DFT results

Within r²SCAN, As_Ge in trigonal ordered Hf0.5Ti4.5Ge3 [No. 149] (substitution level 1/12) is found to have a substitutional energy of -0.7 eV.

Zn_Cd (site 1 of 3) in monoclinic ordered Cd0.375Hg0.625Se [No. 6] (substitution level 1/6) was studied in MS1 (remark: doubtful: it includes the strain energy of another functional's geometry), where its substitutional energy equals 0.0 eV.

Within r²SCAN, CuGa4 [P3121] is found to have a V/N of 17 Å3/atom.

Y4IrTe3 [Cmmm] was studied in r²SCAN, where its electronic DOS in a window of about ±0.4 eV centered on the Fermi energy equals 0.614 states/eV per atom.

A (100)-oriented surface of orthorhombic LuScO3 [No. 62] (11.3 Å thick) was studied in r²SCAN, where its ionisation energy equals 6.1 eV.

C_B in AlB2-type MoB2 (substitution level 1/16) was studied in r²SCAN, where its substitutional energy equals 1.9 eV.

A (100)-oriented surface of orthorhombic CuZn2Al [No. 59] (4.3 Å thick) was studied in MACE-MPA-0 (machine-learned potential), where its surface energy equals 0.6 J/m².

A thin (111)-oriented layer of Cs2ThI6 (thickness: approx. 14 Å, indexing: ordered cell, substitution: Br for outermost I) was studied in HSE12, where its theoretical minimum direct band gap equals 4.663 eV.

Within optPBE-vdW, a (100)-oriented surface of orthorhombic SrMgGe [No. 62] (3.9 Å thick) (remark: doubtful) is found to have an E_vac − EF of 3.2 eV.

Within SG4, Zn_Ga (site 2 of 3) in tetragonal Y2RuNi3Ga4 [No. 115] (substitution level 1/16) (remark: doubtful: it includes the strain energy of another functional's geometry) is found to have a substitutional energy of 0.7 eV.

Within sX-LDA, monoclinic TaIrO4 [No. 12] is found to have a theoretical minimum direct band gap of 2.727 eV.

A (10-10)-oriented surface of hexagonal Sc3AgAl3Ge2 [No. 189] (11.7 Å thick) was studied in r2SCAN+D3(BJ), where its surface energy equals 1.4 J/m².